First-principles data

Hf3Co2Au3 (space group P-62m, No. 189), (10-10) facet, thickness t = 6.0 Å; r2SCAN; surface formation energy: 2.38 J/m²
La2SnPbO2 (space group P4mm, No. 99); HSE06; volume per atom: 23.7 Å³/atom